1. ordered FeGa0.25Al0.75 in I4/mmm, tetragonal: r²SCAN enthalpy of formation -0.15 eV/atom
2. Ba3Si4P6 in P21/m, monoclinic: r²SCAN enthalpy of formation -0.82 eV/atom
3. Sr2MnHfO6 in I4/m: r2SCAN+U enthalpy of formation -3.15 eV/atom
4. TbCu3Te3 in R-3, rhombohedral: HSE06 enthalpy of formation -0.73 eV/atom
5. Na3Co2AlO6 in C2/m: r2SCAN+U enthalpy of formation -1.98 eV/atom
6. Pb2PtO6 in P42/mnm: r²SCAN enthalpy of formation -0.85 eV/atom
7. Hf2ZrO in Cc, monoclinic: r²SCAN enthalpy of formation -1.50 eV/atom
8. monoclinic Li2ZrO3: PBE0 enthalpy of formation -2.85 eV/atom [measured: formation enthalpy -1757.3 kJ/mol (298 K)]
9. Ba3PbBi2O9 in C2/m: r²SCAN enthalpy of formation -1.97 eV/atom
10. CaAu2O4 in I41/amd: r2SCAN+U enthalpy of formation -1.12 eV/atom
11. Li3Pb in Fm-3m, cubic: r²SCAN enthalpy of formation -0.39 eV/atom
12. In2O3 in Pbcn, orthorhombic: r²SCAN enthalpy of formation -1.81 eV/atom [measured: In2O3 (Ia-3): formation enthalpy -930.9 kJ/mol (298 K)]
13. La4Zn2O in I4/mmm: r²SCAN enthalpy of formation -1.04 eV/atom
14. Tb2HgO4 in C2/m, monoclinic: r2SCANh enthalpy of formation -2.91 eV/atom
15. Na7Cd5 in C2/m, monoclinic: r2SCAN+rVV10 enthalpy of formation -0.04 eV/atom
16. Ba3IrO6 in C2/m, monoclinic: r²SCAN enthalpy of formation -2.23 eV/atom
17. Ga8As7P in F-43m: HSE06 enthalpy of formation -0.46 eV/atom
18. CaCdGe in P-62m, hexagonal: r²SCAN enthalpy of formation -0.58 eV/atom
19. MnSn4 in I4/mmm, tetragonal: r²SCAN enthalpy of formation 0.05 eV/atom
20. Dy2CO in C2/c, monoclinic: r²SCAN enthalpy of formation -1.99 eV/atom
21. CuGa2AsS2 in I-4m2: r2SCAN+rVV10 enthalpy of formation -0.58 eV/atom
22. ThNF in R-3m, rhombohedral: r²SCAN enthalpy of formation -3.14 eV/atom
23. CoRu3 in P-6m2, hexagonal: r²SCAN enthalpy of formation 0.11 eV/atom
24. Na3SbO4 in P2/c, monoclinic: r²SCAN enthalpy of formation -1.83 eV/atom [measured: Na3SbO4 (phase not stated): formation enthalpy -352 kcal/mol, or -1.91 eV/atom (298 K)]
25. Cd2Zn2Te3Se in C2, monoclinic: r2SCAN+rVV10 enthalpy of formation -0.58 eV/atom
26. AgCuVO4 in Pnma, orthorhombic: r²SCAN enthalpy of formation -1.54 eV/atom
27. TiMoAs2 in Pmc21, orthorhombic: r²SCAN enthalpy of formation -0.66 eV/atom
28. Y4CdGa3 in Imm2: r²SCAN enthalpy of formation -0.64 eV/atom
29. ordered Ta1.5Nb0.5Se in P4mm, tetragonal: r2SCAN+rVV10 enthalpy of formation -0.58 eV/atom
30. Ba8HfTi7O24 in I4mm: r2SCANh enthalpy of formation -3.46 eV/atom
31. In2Ta3S6 in R32, rhombohedral: r²SCAN enthalpy of formation -1.07 eV/atom
32. Cu2MgSiSeS3 in Pmn21: HSE06 enthalpy of formation -0.81 eV/atom